First-principles data

| compound | space group | case | functional | remark | result |
|---|---|---|---|---|---|
| Ti$_2$TaC$_2$As$_2$ | P$\bar{3}$m1 | - | r²SCAN | - | ρ$_{calc}$ 7.83 g cm⁻³; ΔE vs. competing phases 140 meV atom⁻¹; cohesion energy 6.16 eV/atom; Fermi-level density of states 0.45 per eV per atom |
| disodium chromate (Na$_2$CrO$_4$) | R$\bar{3}$ | (02$\bar{2}$1) facet, without spin polarization | r2SCAN+U | - | γ$_{surf}$ 0.4 J/m² |
| CsAlO(TeO$_3$) | Cmc2$_1$ | - | r²SCAN | - | modulus of rigidity (G) 14 GPa; Young's modulus 35 GPa |
| Zr4GaC3 | P63/mmc | - | r²SCAN | - | total magnetic moment per atom 0.0 μB per atom |
| Cs2Cu3Au3S4 | P-3m1 | - | r2SCAN+rVV10, harmonic | - | lowest optical phonon frequency ω$_{opt}$(Γ) in r2SCAN (< 0 if imaginary) 36 cm⁻¹; highest Γ-point phonon frequency without LO-TO splitting (r2SCAN) 410 cm⁻¹; lowest cell-doubling phonon frequency (r2SCAN, negative if imaginary) 20 cm⁻¹; r2SCAN imaginary soft-mode frequency (most negative value, 0 if none) 0 cm⁻¹; upper limit of the r2SCAN phonon spectrum 414 cm⁻¹; first moment of the normalized r2SCAN phonon density of states 153 cm⁻¹ |
| (110)-oriented AlSiCN surface | Pmn2$_1$ | - | r²SCAN | - | γ$_{surf}$ 2.5 J/m² |
| barium cobalt silicide BaCo$_2$Si$_2$ | P2$_1$/c | - | r²SCAN | - | minimum anti-site pair energy 2.01 eV |
| barium bismuth indium sulfide Ba$_2$BiInS$_5$ | Cmc2$_1$ | (010) facet | r2SCAN+rVV10 | - | valence band maximum below the vacuum level 5.8 eV |
| TaPt5Si | P4/mmm | - | r²SCAN | - | ρ$_{calc}$ 18.09 g cm⁻³; ΔE vs. competing phases 29 meV atom⁻¹; cohesion energy 6.60 eV/atom; Fermi-level density of states 0.61 per eV per atom |
| ErSc$_4$SbAs$_4$ | I4/m | - | r²SCAN | 4f moments left out | total magnetic moment per atom 0.0 μB per atom |
| YbSc4O6 | Cmcm | - | GGA-PBEsol | - | total magnetic moment per atom 0.0 μB per atom |
| Ag-Au compound Ag$_7$Au$_2$ | P$\bar{3}$1m | (2$\bar{1}$$\bar{1}$2) facet | r²SCAN | - | γ$_{surf}$ 1.0 J/m² |